DFT results

| formula | space group | system | functional | result |
|---|---|---|---|---|
| AgFe3Se5 | Pc | - | r2SCAN meta-GGA | mass density 4.84 g/cm3; cohesive energy E_c 3.61 eV atom⁻¹; density of states at the Fermi level 0.00 per eV per atom |
| intermetallic MgNi2In3Sn2 | Amm2, No. 38 | non-spin-polarized | r2SCAN meta-GGA | mass density 7.34 g/cm3; cohesive energy E_c 3.23 eV atom⁻¹; density of states at the Fermi level 0.353 per eV per atom |
| Cs4S | P63/mmc | - | GGA-PBE | mass density 2.07 g/cm3; E_compound − E_competing phases 39 meV/atom; cohesive energy E_c 1.76 eV atom⁻¹; density of states at the Fermi level 0.24 per eV per atom |
| cesium scandium bromide (CsScBr3) | P63/mmc, No. 194 | - | r2SCAN+rVV10 | mass density 4.31 g/cm3; cohesive energy E_c 3.80 eV atom⁻¹ |
| Bi2TlO4Br | P4/mmm, No. 123 | - | r2SCAN+rVV10 | mass density 9.26 g/cm3; cohesive energy E_c 3.74 eV atom⁻¹ |
| ZnHg2Te2Cl2 | I212121, No. 24 | - | r2SCAN+rVV10 | mass density 6.44 g/cm3; E_compound − E_competing phases 31 meV/atom; cohesive energy E_c 2.21 eV atom⁻¹ |
| barium vanadium oxide (Ba3VO5) | I4/mcm, No. 140 | - | r2SCAN+U | mass density 5.74 g/cm3; E_compound − E_competing phases -12 meV/atom |
| rubidium manganese palladium bromide (Rb2MnPdBr6) | P4/mbm, No. 127 | - | r2SCAN+U+rVV10 | mass density 4.68 g/cm3; E_compound − E_competing phases 15 meV/atom |